Simulation summary

Q: What does r2SCAN+D3(BJ) give for the (11-20) face of Al2Pd4TiHf (P-6m2) (film thickness 8.4 Å)?
A: The vacuum work function is 4.48 eV.

Task: estimate the DFT (LDA) result for the (101) surface of Sc6C2Bi3 (I4/mmm) (8.7 Å film).
Answer: vacuum work function 3.59 eV

Q: What does DFT-PBEsol give for the (10-10) face of LuNaSe2 (R-3m) (film thickness 10.4 Å)?
A: The vacuum work function is 4.19 eV.

Q: What does DFT-r2SCAN give for a (110) film of AlCo2Ir (around 7 angstroms thick, outermost aluminum swapped out for silver) (remark: doubtful)?
A: The vacuum work function is 4.79 eV.

Q: What does DFT-PBEsol give for the (11-20) face of ordered MnAs0.5Sb0.5 (P-6m2) (film thickness 7.5 Å)?
A: The vacuum work function is 4.50 eV.

Q: What does DFT-PBEsol give for the (001) face of W2Ca2N5 (C2/m) (film thickness 11.4 Å)?
A: The vacuum work function is 2.94 eV.

Task: estimate the DFT-r2SCAN result for the (001) surface of VNiGe (Pnma) (14.0 Å film).
Answer: vacuum work function 4.53 eV

Task: estimate the DFT-r2SCAN result for the (010) face of SnAu5Y6 (Cmmm) (film thickness 7.6 Å).
Answer: vacuum work function 3.33 eV

Task: estimate the DFT-r2SCAN result for the (100) face of Co5Ta (Cmmm) (film thickness 3.6 Å).
Answer: vacuum work function 4.34 eV

Q: What does DFT-PBEsol give for the (11-20) surface of FeCo3Ni3 (R3m) (3.7 Å film)?
A: The vacuum work function is 4.55 eV.

Task: estimate the GAM result for the (100) face of Ga3PtSr (Cmcm) (film thickness 6.3 Å).
Answer: vacuum work function 3.78 eV

Q: What does MVS give for the (110) face of half-Heusler RuVSb (film thickness 6.3 Å)?
A: The vacuum work function is 4.40 eV.